Simulation summary

Calculations on the etch step (*O)SiF3 + HCl(g) → *OH + SiClF3(g) (HCl breaking the last Si-O back bond; once the site has reacted with 3 HF) on α-quartz SiO2(0001) with a bare, siloxane-reconstructed surface (1.44 nm² supercell) with transition-state theory on r2SCAN+rVV10 (remark: this method missed its lab check on barriers) yield a log10 of the reaction rate per free site in s⁻¹ from the gas phase at 1 Torr and 25 °C of -16.1, a log10 of the reaction rate per free site in s⁻¹ from the gas phase at 1 Torr and 250 °C of -8.3, a log10 of the reaction rate per free site in s⁻¹ from the gas phase at 1 Torr and 600 °C of -4.1, a log10 of the rate constant in s⁻¹ for reaction from the adsorbed state at 25 °C of -10.6 and a log10 of the rate constant in s⁻¹ for reaction from the adsorbed state at 250 °C of -1.4.

With r2SCAN+rVV10, we obtain for the etch step CCl4(g) → CCl3 (on 2 Al) + Cl (on 1 Al), where the CCl3 is held only through its Cl, with no bond from its C to the surface (CCl4 breaking its C-Cl bond) on clean (10-10) facet of AlN (0.93 nm² supercell) (remark: a far lower form of the product probably exists) a ZPE correction to the reaction energy (separated reactants → product) of -0.01 eV.

With DFT (r2SCAN), we obtain for Ba on Hf's site next to F on O's site in monoclinic HfO2 (P21/c) (on the O site with 3 Hf neighbours at a mean 2.08 Å, net spin 1 μB at charge -2 and 0 μB at charge -3) (remark: it has rearranged away from the named sites; one charge is never the lowest (negative U); one charge would lose its carrier to a band; such values missed their lab check) an E_rel (q = -2, from the q = -3 geometry) of 0.79 eV, a Huang–Rhys S of the final charge state -2 after a vertical transition at the geometry of charge state -3 of 21, an effective phonon energy at charge -2, -2/-3 configuration coordinate of 28 meV, an E_rel (q = -3, from the q = -2 geometry) of 0.65 eV, a Huang–Rhys S of the final charge state -3 after a vertical transition at the geometry of charge state -2 of 17 and an effective phonon energy at charge -3, -2/-3 configuration coordinate of 28 meV.

Calculations on W at the Hf position paired with F at the O position in ordered Hf0.5Zr0.5O2 (#7) (polar orthorhombic phase, Hf and Zr in alternate (001) planes, charge +1, spin 1, on the O site with 2 Hf and 1 Zr at a mean 2.11 Å, about C1 symmetry, nucleus: O with 1 W at 2.07 Å, 2 Zr at 2.15 to 2.28 Å and 1 Hf at 2.23 Å, 2.07 Å from the atom with the most spin) with DD-PBE0 on HSE06 geometries (remark: the sign means little, as η is near 1) yield a ¹⁷O NQCC of -1.55 MHz.